Calculated properties

PBE predicts that rock-salt TiN in Fm-3m has a mean density of states in a window of roughly ±0.2 eV centred on E_F of 0.425 states/eV per atom, an average v_F of 7.023 10⁵ m/s, a modulus of rigidity (Hill average) of 185.1 GPa, a Young's modulus (Voigt–Reuss–Hill average) of 455.2 GPa, an elastic constant C11 of 582.1 GPa and an elastic constant C12 of 129.4 GPa. As measured, it has a shear modulus of 173 GPa (Brillouin scattering), a Young's modulus of 343 GPa, a C11 of 631 GPa (cubic) and a C12 of 165 GPa (cubic).
PBEsol gives RuPtNi2Ge4 in Pm (+1.2% biaxial strain in the (001) plane) a mean density of states in a window of roughly ±0.2 eV centred on E_F of 0.312 states/eV per atom, a strain energy E_s of 3.047 meV/atom and a ⟨σ_∥⟩ (tension positive) of 2.802 GPa.
PBE+D3(BJ) predicts that NbS4W in P-6m2 (under biaxial strain of +1% in the (0001) plane) has a mean density of states in a window of roughly ±0.2 eV centred on E_F of 0.434 states/eV per atom, a strain energy E_s of 2.735 meV/atom and a ⟨σ_∥⟩ (tension positive) of 2.643 GPa.
PBEsol gives GaHfZn2 in P4/mmm a mean density of states in a window of roughly ±0.2 eV centred on E_F of 0.279 states/eV per atom, an average v_F of 7.230 10⁵ m/s, a modulus of rigidity (Hill average) of 74.78 GPa, a Young's modulus (Voigt–Reuss–Hill average) of 185.4 GPa, an elastic constant C11 of 204.8 GPa and an elastic constant C12 of 86.01 GPa.